{"formula": "Sc2Rh4PtB2Te", "sg": "P4/mbm", "xc": "PBEsol", "atomic volume [A^3/atom]": 14.0}
{"formula": "BaTh2N3(01-12) surface", "sg": "#164", "xc": "PBE", "electron work function [eV]": 2.00}
{"formula": "GaAsO4", "sg": "#14", "xc": "r2SCAN+rVV10", "calculated bandgap energy [eV]": 1.96}
{"formula": "orthorhombic perovskite ScAlO3", "xc": "evGW0 from r2SCAN", "minimum vertical QP gap in eigenvalue-only self-consistent GW with fixed W (evGW0) [eV]": 8.33}
{"formula": "MgH2F4", "sg": "Pnnm", "xc": "r2SCAN+rVV10", "atomic volume [A^3/atom]": 10.3}
{"formula": "diamond (111) terminated with 2/3 H and 1/3 OH", "xc": "PBEsol", "ΔE of the grafting reaction [eV per site]": 0.307}
{"formula": "HfO2: polar orthorhombic HfO2 with 1 La and 2 O added, and 1 Hf removed, in charge state −1, structure 8d8595", "xc": "PBEsol", "energy relative to the starting structure [eV]": 0.47}
{"formula": "Rh3Si2Te4", "sg": "P21/c", "xc": "r2SCAN+rVV10", "crystallographic density D_x [g/cc]": 8.04, "energy above the convex hull of competing phases [meV per atom]": 30, "cohesive energy [eV atom⁻¹]": 4.64, "density of states at the Fermi energy [per eV per atom]": 0.47}
{"formula": "AsTeI", "sg": "#186", "xc": "vdW-DF3-opt2", "interlayer sliding barrier [meV Å⁻²]": 2.03, "barrier height for layer gliding (at the higher-barrier gap where there are two) [meV Å⁻²]": 2.03}
{"formula": "K2SiP2", "sg": "#72", "xc": "r2SCAN+rVV10", "magnetic moment [Bohr magnetons per atom]": 0.00}
{"formula": "Gd3YO6", "sg": "R-3", "xc": "r2SCAN", "formation energy [eV atom⁻¹]": -3.74}
{"formula": "Si: silicon with 2 Pt and 2 H added, structure 838d9c", "xc": "PBEsol", "energy relative to the starting structure [eV]": -0.10}